Simulation summary

At the r²SCAN+U level, Lu₄HfMo₃O₁₄ (R-3) (remark: the magnetic order is undecided) shows a maximum on-site magnetic moment of 1.12 μ_B, a volume magnetization μ0M of 0.26 T and a magnetic energy difference ΔE = E_other − EFM (lowest-energy other order) of 0.0 meV per magnetic atom.